Compound & Space group & Case & Functional & Calculated E$_{g}$ (direct) [eV] & expt. \\
\hline
CaO & F-43m & - & mBJ & 6.604 & CaO (phase not stated): smallest direct gap 6.93 eV (85 K, from exciton states) \\
Lu4C3 & I-43d & on the lattice of Sc4C3 & HSE & 0.551 & - \\